LDA gives a (110) slab of KSrRhH6 (#216) (slab thickness = 8.1 Å) an ionization energy of 5.0 eV.
DSH predicts that substitutional platinum on the zinc site (Pt_Zn) in chalcopyrite ZnSiP2 (#122) (25% Pt substitution) (remark: doubtful) has a total spin magnetic moment of the cell of 0.000 μB.